Computed values

[WC] NbPd6Ga in P4/mmm, no. 123 (remark: doubtful: it includes the strain energy of another functional's geometry): E_form = -0.51 eV/atom
[rVV10] InGaSe2Te in Cm, no. 8: E_form = -0.38 eV/atom
[SCAN] Sc3YAlN5 in I4mm, no. 107: E_form = -1.90 eV/atom
[PBEsol] TiTaN2 in Pmmn, no. 59: E_form = -1.56 eV/atom
[r2SCAN+SOC] Ti2AuC in R3m, no. 160: E_form = -0.75 eV/atom
[PBEsol] MgZr3N in Pmmm, no. 47: E_form = -0.79 eV/atom
[PBEsol] Ca2MoO5 in C2, no. 5: E_form = -2.66 eV/atom
[PBEsol] Cs2AgAuCd2Se4 in C2/m, no. 12: E_form = -0.68 eV/atom
[r2SCAN+rVV10] ZrCu2Ni2Ga in Imm2: E_form = -0.31 eV/atom
[MACE-MPA-0 (machine-learned potential)] SrMg2Zn2 in C2/m, no. 12: E_form = -0.15 eV/atom
[SCAN+rVV10] CsSrCO3F in P-6m2, no. 187: E_form = -2.68 eV/atom
[PBEsol] Sc4LaBi3O12 in P1: E_form = -2.71 eV/atom
[PBEsol] Nb2VN3 in Amm2, no. 38: E_form = -1.28 eV/atom
[PBEsol] Zn6SeS5 in P31m: E_form = -0.80 eV/atom
[r²SCAN] Ca4MgSe5 in R-3m: E_form = -2.14 eV/atom
[MS1] Zn2HfO4 in Pbam, no. 55 (remark: doubtful: it includes the strain energy of another functional's geometry): E_form = -2.31 eV/atom